Simulation summary

According to RPBE//r2SCAN+rVV10, the reaction AlMe* → Al* + Me* (further dissociation; following AlMe3 → AlMe2* + Me* and then AlMe2* → AlMe* + Me*; the grafted Al is bonded to three Cu of the surface) on Cu(111) clean surface (0.88 nm² cell) (remark: not checked against measurements) has a ΔE‡ of 1.88 eV and an E_a,rev of 0.06 eV.